elementary step HCOOH* + * → HCOO* + H* on Pt(111)
functional: harmonic transition-state theory on optB88-vdW//rev-vdW-DF2
remark: the same calculation in rev-vdW-DF2 missed its lab check on barriers
log10 of the forward rate coefficient in s⁻¹ at 200 °C: 8.2
log10 of the forward rate coefficient in s⁻¹ at 300 °C: 9.0
log10 of the forward rate coefficient in s⁻¹ at 400 °C: 9.5
log10 of the reverse reaction rate per site in s⁻¹ at unit coverages and 300 °C: 8.3
common logarithm of the reaction probability per molecule striking the surface from the gas at 300 °C: -2.0

rhombohedral LaAlO3 (space group R-3c), Pt on La's site
functional: DD-RSH-CAM
nearest-neighbor Pt-O distance (charge state +3): 1.95 Å
platinum displacement from the lattice site in the +3 charge state: 0.91 Å
nearest-neighbor Pt-O distance (charge state +1): 1.87 Å
platinum displacement from the lattice site in the +1 charge state: 0.98 Å
nearest-neighbor Pt-O distance (charge state 0): 2.03 Å
platinum displacement from the lattice site in the 0 charge state: 0.91 Å